Computed values

DFT-PBE predicts that S (P3121) has a unit cell dimension a of 5.091 Å and a c of 4.423 Å.
r²SCAN+D3(BJ) predicts that AsPTe3 (C2/m) has a unit cell dimension a of 14.54 Å, a lattice parameter b of 3.939 Å, a c of 9.770 Å, a theoretical density of 5.814 g/cc, an average distance from each atom to its closest neighbor of 2.646 Å and a lattice angle β of the conventional cell of 93.77 deg.
DFT-PBEsol gives a freestanding sheet of MoW2S3Se3 a unit cell dimension a of 3.209 Å, a lattice parameter b of 16.64 Å and an out-of-plane distance between the outermost atoms of 3.422 Å.
When YTaO4 (phase not stated) is measured, the density is 7.5 g/cm³ (Nb-activated phosphor). DFT-PBEsol predicts that yttrium tantalate (P2_1) has a unit cell dimension a of 5.134 Å, a lattice parameter b of 5.176 Å, a c of 5.337 Å, a theoretical density of 7.889 g/cc, an average distance from each atom to its closest neighbor of 2.033 Å and a lattice angle β of the conventional cell of 97.64 deg.